| Compound | Method | Remark | Static permittivity of the film along the normal |
|---|---|---|---|
| CoSi2(111) with a Ca(OH)2(0001) overlayer | r2SCAN+rVV10 | this method missed its lab check | 4.30 |